Computed values

At the PBEsol on HSE06 geometries level, Ca on Zr's site next to Si on Zr's site in monoclinic ZrO2 [P21/c] (charge -1, spin 1/2, about C1 symmetry, nucleus: Ca with 7 O at 2.19 to 2.61 Å, part of the defect, 4.69 Å from the atom with the most spin) (remark: this charge is never the stable one; the isotropic part lacks core polarization) shows an A_iso(⁴³Ca) of -0.92 MHz and an anisotropic ⁴³Ca hyperfine constant b (A∥ = a + 2b) of -0.64 MHz.